Calculated properties

According to DFT-PBEsol, a Zn-for-Al substitution in VNi2Al (Fm-3m, no. 225) (1 in 8) has an energy of substitution of 0.8 eV.